First-principles data

According to rev-vdW-DF2//r2SCAN+rVV10, the reaction Br(g) → Br(surface) on C54-type TiSi2(001), clean and reconstructed, after Br adsorption at 11.5 nm⁻² (A = 1.57 nm² per surface cell) (remark: not checked against measurements; a rebuilt layer, which a real surface needn't reach) has an average ΔE of reaction over the coverage range from zero to the present coverage of -2.93 eV. According to r²SCAN, tantalum disilicide (TaSi2) (P6_222) (C40 crystal, stretched in the [0001] direction, cell otherwise free to relax) has a length of the most stretched Si–Si bond at 12.5% tensile strain of 2.786 angstrom and a length of the most stretched Si–Si bond at 15% tensile strain of 2.834 angstrom. At the r2SCAN-D4//ωB97X-D3(BJ) (ωB97X-V for some structures) level, the reactant complex of the gas-phase ligand exchange Mo(N(CH3)2)4 + SiH2I2 → Mo(N(CH3)2)3I + SiH2IN(CH3)2 (S = 0) (remark: not checked against measurements) shows an enthalpy relative to the separated reactants at 298 K of -41.8 kJ mol⁻¹. At the HSE06 level, C on O's site next to F on O's site in monoclinic ZrO2 (P21/c) (charge 0, spin 1/2, on the O site with 4 Zr at a mean 2.21 Å and the O site with 3 Zr at a mean 2.09 Å, about C1 symmetry, nucleus: Zr with 6 O at 2.08 to 2.26 Å and 1 C at 2.27 Å, 2.27 Å from the atom with the most spin) (remark: this charge is never the stable one) shows a f-orbital spin population in the atom's PAW sphere of 0.001 electrons. According to ωB97M-V//ωB97X-D3(BJ), the gas-phase dissociation CrCpF⁺ → CrF⁺ + Cp (remark: not checked against measurements) has a dissociation energy at 0 K of 4.09 eV. At the r2SCAN-D4/SMD//B3LYP-D4 with 12 explicit outer waters level, the aqueous equilibrium [Fe(C6H5O2)(H2O)4]⁺ ⇌ [Fe(C6H4O2)(H2O)4] + H⁺ (ligand, in any protonation state: catecholate) (remark: the same calculation in ωB97M-V/SMD missed its lab check; the method's mean absolute error on like measurements is 2.6 log units) shows an acid ionization constant (pK_a) at 25 °C of 2.4. According to LDA on r2SCAN+rVV10 geometries, a suspended 6-cation-layer-thick TiO2 membrane cut parallel to the (101) plane of anatase (I41/amd) (2×1 cell, bare, doped with 2 N for O and 1 O vacancy per 39 Å² cell, dopants in the middle layers) (remark: not checked against measurements) has a ΔE_sol (reactant NH3, product H2O) of 2.633 eV per N and an abs. change in face-to-face E_vac offset (doped vs. undoped) of 0.06 eV. According to r2SCAN on HSE06 geometries, the Y–F complex (Y_Zr–F_O) in ordered Hf0.5Zr0.5O2 (Pc) (polar orthorhombic phase, Hf and Zr in alternate (001) planes, charge +1, spin 1/2, on the O site with 1 Hf and 2 Zr at a mean 2.11 Å, about C1 symmetry, nucleus: F with 1 Hf at 2.17 Å, 1 Y at 2.20 Å, 1 Zr at 2.27 Å and 1 O at 2.41 Å, part of the defect, 3.18 Å from the atom with the most spin) (remark: a lower, rearranged state exists) has a N↑ − N↓ in the atom's Voronoi cell of -0.001 electrons.